Task: estimate the r²SCAN result for hexagonal Pb<sub>3</sub>SnSiSe<sub>7</sub> (space group No. 173).
Answer: net magnetic moment μ 0.0 μB per atom

Q: What does r2SCAN+rVV10 give for orthorhombic lithium hydrogen sulfide (space group No. 40)?
A: The net magnetic moment μ is 0.0 μB per atom.

Task: estimate the r²SCAN result for LiBH4 (space group Cc).
Answer: ρ<sub>calc</sub> 0.73 g/cm³, E<sub>hull</sub> (compound itself excluded from the hull) 19 meV atom⁻¹ and cohesive energy 3.21 eV/atom
As measured, LiBH4 (Pnma) has a density of 0.666 g/cm³.

Task: estimate the r2SCAN+rVV10 result for tetragonal KLiSe (space group No. 129).
Answer: min. optical phonon freq. 93 cm⁻¹, wavenumber of the highest vibrational mode at the Brillouin zone center with TO–LO splitting 394 cm⁻¹ and total width of the hyperbolic bands 99 cm⁻¹

Task: estimate the r2SCAN+D4 result for Sb3O5F3 (space group P1).
Answer: ρ<sub>calc</sub> 5.39 g/cm³ and E<sub>hull</sub> (compound itself excluded from the hull) 29 meV atom⁻¹

Task: estimate the r²SCAN result for hexagonal Li<sub>2</sub>ReRu<sub>2</sub>Rh<sub>3</sub> (space group No. 187).
Answer: formation energy from the elements -0.1 eV/atom

Q: What does r²SCAN give for tetragonal Li<sub>2</sub>MgSnTe<sub>4</sub> (space group No. 121)?
A: The formation energy from the elements is -0.8 eV/atom.

Task: estimate the an optimally tuned hybrid (PBE-based) result for trigonal thallium pyrovanadate (space group No. 164).
Answer: tuned short-range Fock exchange fraction α 17.7 % and spatial spread of the Wannier orbital on which the hybrid functional is tuned 1.49 Å²

Q: What does r²SCAN give for monoclinic Pr<sub>4</sub>O<sub>5</sub>Se (space group No. 6) (remark: without LO-TO splitting)?
A: The highest phonon wavenumber at q = 0 (without LO–TO splitting) is 521 cm⁻¹.

Q: What does r²SCAN give for tetragonal La<sub>2</sub>ZnO<sub>4</sub> (space group No. 139)?
A: The ρ<sub>calc</sub> is 6.60 g/cm³ and the cohesive energy is 5.99 eV/atom.

Q: What does HSE06 give for hexagonal (POBr<sub>3</sub>)(Br<sub>2</sub>)<sub>3</sub> (space group No. 173)?
A: The calculated smallest direct band-gap energy E<sub>g</sub>,dir is 3.03 eV.

Task: estimate the r²SCAN result for shandite-type Rh<sub>3</sub>In<sub>2</sub>S<sub>2</sub>.
Answer: ρ<sub>calc</sub> 8.03 g/cm³, E<sub>hull</sub> (compound itself excluded from the hull) -42 meV atom⁻¹, cohesive energy 4.48 eV/atom and electronic density of states at the Fermi level N(E<sub>F</sub>) 0.46 per eV per atom

Q: What does r2SCAN+rVV10 give for monoclinic KI<sub>2</sub>O<sub>5</sub>F (space group No. 4)?
A: The net magnetic moment μ is 0.0 μB per atom.

Q: What does r²SCAN give for rhombohedral LiLuO<sub>2</sub> (space group No. 166)?
A: The ρ<sub>calc</sub> is 7.65 g/cm³, the E<sub>hull</sub> (compound itself excluded from the hull) is 76 meV atom⁻¹ and the cohesive energy is 5.97 eV/atom.

Q: What does PBEsol give for tetragonal Sc<sub>4</sub>Zr<sub>4</sub>Pt<sub>7</sub>Cu (space group No. 123) (wavelength: 633, thickness: 10)?
A: The color coordinate b* is 29, the metric chroma (C*) is 29, the flat-surface absorptance averaged over the solar spectrum is 37 %, the luminous transmittance in daylight (10 nm film) is 46 %, the spectral bandwidth of optical hyperbolicity is 0.00 eV and the reflectance difference between polarizations at 633 nm is 2 points.

Q: What does HSE06 give for monoclinic ThOCl<sub>2</sub> (space group No. 11)?
A: The calculated smallest direct band-gap energy E<sub>g</sub>,dir is 5.71 eV.